{"compound": "anatase titania", "space_group": "I4₁/amd", "system": "Ni incorporated on the Ti sublattice (Ni(Ti)), net spin moment: 1 μB for charge -1, 2 μB for charge -2", "method": "DD-r2SCAN", "double acceptor level (-/2-) above E_v [eV]": 1.63, "double acceptor level (-/2-) below E_c [eV]": 2.34}
{"compound": "alpha-quartz SiO2", "space_group": "P3221", "system": "N on O's site next to interstitial Li, net spin 1 μB at charge -1 and 0 μB at charge -2, in a metastable form at charge -1", "method": "DD-r2SCAN", "remark": "one charge is never the lowest (negative U); the pair isn't bound at some charges", "double acceptor level (-/2-) above E_v [eV]": 8.78, "double acceptor level (-/2-) below E_c [eV]": 1.80}